First-principles data

Q: What does PET-OMAD-S (machine-learned potential) give for Ti2TaNbCu8 (space group C2/m) ((010)-plane biaxial strain: +1%)?
A: The strain energy is 2.711 meV per atom and the average of the two in-plane principal stresses (tension taken as positive) is 3.258 GPa.

Task: estimate the DFT (r2SCAN) result for trigonal lithium niobate (+2.4% uniaxial strain parallel to [0001]).
Answer: strain energy 3.843 meV per atom and tension-positive uniaxial stress 4.856 GPa

Q: What does DFT (LDA) give for Tl2Ga2Se3Te (space group R3m) ((0001)-plane biaxial strain: +2.4%)?
A: The strain energy is 7.872 meV per atom and the average of the two in-plane principal stresses (tension taken as positive) is 1.805 GPa.

Q: What does MACE-MPA-0 (machine-learned potential) give for Ir2RhAl3 (space group Cmmm) ((001)-plane biaxial strain: +1%)?
A: The strain energy is 2.864 meV per atom and the average of the two in-plane principal stresses (tension taken as positive) is 3.368 GPa.

Q: What does DFT (r2SCAN) give for MgBiO3 (space group R-3) ((10-10)-plane biaxial strain: +2%)?
A: The strain energy is 8.051 meV per atom and the average of the two in-plane principal stresses (tension taken as positive) is 4.693 GPa.

Task: estimate the DFT (LDA) result for LiCdInSe3 (space group Cm) ((001) plane strained biaxially by +2.4%, remaining dimensions unchanged).
Answer: strain energy 7.947 meV per atom and average of the two in-plane principal stresses (tension taken as positive) 2.047 GPa

Q: What does PET-MAD-S 1.6 (machine-learned potential) give for wurtzite ZnTe (space group P63mc) (+2.4% biaxial strain in the (10-10) plane)?
A: The strain energy is 9.396 meV per atom and the average of the two in-plane principal stresses (tension taken as positive) is 2.126 GPa.

Task: estimate the DFT (r2SCAN) result for face-centered tetragonal indium ((100)-plane biaxial strain: -1.5%) (remark: doubtful).
Answer: strain energy 3.006 meV per atom

Task: estimate the PET-OMat-S (machine-learned potential) result for Rb4Li2BiSb (space group Amm2) (+3% uniaxial strain parallel to [001]).
Answer: strain energy 1.337 meV per atom and tension-positive uniaxial stress 0.348 GPa

Q: What does DFT (PBEsol) give for La2GeMoO8 (space group I-4) ((001) plane strained biaxially by +2.4%, remaining dimensions unchanged)?
A: The strain energy is 14.34 meV per atom and the average of the two in-plane principal stresses (tension taken as positive) is 6.721 GPa.

Q: What does MACE-MPA-0 (machine-learned potential) give for BSi2As (space group I-42d) ((001) plane strained biaxially by +1.5%, remaining dimensions unchanged)?
A: The strain energy is 3.525 meV per atom and the average of the two in-plane principal stresses (tension taken as positive) is 2.222 GPa.

Q: What does PET-OMAD-S (machine-learned potential) give for CsCuC2 (space group P42/mmc) (+1.5% uniaxial strain parallel to [110])?
A: The strain energy is 0.053 meV per atom and the tension-positive uniaxial stress is 0.060 GPa.